DFT results

LDA gives Ru2CoAl3 [Cmmm] a ΔEf of -0.65 eV/atom.